Task: estimate the hybrid DFT (HSE06) result for the (010) surface of Mg3ZnO4 in Cmmm (ending in MgZnO2 over Mg2O2, from the bulk band edges).
Answer: conduction band minimum below the vacuum level 0.91 eV

Q: What does r²SCAN+rVV10 give for the (0001) surface of Ba5Bi3 in P63/mcm (ending in half a plane of Ba over Ba3Bi3, from the bulk band edges)?
A: The conduction band minimum below the vacuum level is 2.03 eV.

Q: What does DFT (r2SCAN) give for the (111) AuBiOTe surface in P4/nmm (terminated by a half-occupied layer of Au over Bi, from the bulk band edges)?
A: The conduction band minimum below the vacuum level is 4.47 eV.

Task: estimate the r²SCAN+rVV10 result for the (101) Ba₄P₂O surface in I4/mmm (terminated by BaO over Ba, from the bulk band edges).
Answer: conduction band minimum below the vacuum level 1.33 eV

Task: estimate the hybrid DFT (HSE06) result for the (11-21) CdI2-type titanium dichloride surface (terminated by a half-occupied layer of Cl over a half-occupied layer of Ti, a half-occupied layer of Cl and Cl, from the bulk band edges).
Answer: conduction band minimum below the vacuum level 2.48 eV

Task: estimate the hybrid DFT (HSE06) result for the (001) La₄N₂Se₂S surface in C2/m (terminated by Se over La, from the bulk band edges).
Answer: conduction band minimum below the vacuum level 3.98 eV

Task: estimate the hybrid DFT (HSE06) result for the (1-10) surface of kermesite (Sb2OS2) in P-1 (ending in S over half a plane of Sb, SbO and S, from the bulk band edges).
Answer: conduction band minimum below the vacuum level 4.22 eV

Q: What does hybrid DFT (HSE06) give for the (010) surface of AgAlO2 in Pna21 (ending in O over AgAl, from the bulk band edges)?
A: The conduction band minimum below the vacuum level is 4.83 eV.

Task: estimate the hybrid DFT (HSE06) result for the (100) InMgBr₃ surface in Pnma (terminated by In over Br, Br, Mg, In, Br, Br and Mg, from the bulk band edges).
Answer: conduction band minimum below the vacuum level 2.47 eV

Task: estimate the hybrid DFT (HSE06) result for the (100) surface of calcium thiosilicate (Ca₂SiS₄) in Pnma (terminated by Ca over 2 S, from the bulk band edges).
Answer: conduction band minimum below the vacuum level 2.87 eV

Task: estimate the DFT (r2SCAN) result for the (111) surface of zinc tetracyanonickelate (ZnNi(CN)₄) in P4₂/mcm (terminated by a half-occupied layer of Ni over ZnCN, from the bulk band edges).
Answer: conduction band minimum below the vacuum level 3.56 eV

Q: What does DFT (r2SCAN) give for the (100) RuInBa₂O₆ surface in Fm-3m (terminated by InRuO₄ over O, from the bulk band edges)?
A: The conduction band minimum below the vacuum level is 4.22 eV.

Q: What does DFT (r2SCAN) give for the (110) Be₃ZnO₄ surface in I-42m (terminated by O over 2 Be, from the bulk band edges)?
A: The conduction band minimum below the vacuum level is 2.28 eV.

Task: estimate the hybrid DFT (HSE06) result for the (011) GaNaK₂P₂ surface in Ibam (terminated by P over K, from the bulk band edges).
Answer: conduction band minimum below the vacuum level 1.93 eV

Task: estimate the hybrid DFT (HSE06) result for the (110) α-nickel molybdate surface (terminated by a half-occupied layer of O over Mo, from the bulk band edges).
Answer: conduction band minimum below the vacuum level 4.58 eV

Task: estimate the hybrid DFT (HSE06) result for the (103) surface of Ba2YFe3O8 in P4/mmm (ending in half a plane of O over O and O, from the bulk band edges).
Answer: conduction band minimum below the vacuum level 2.87 eV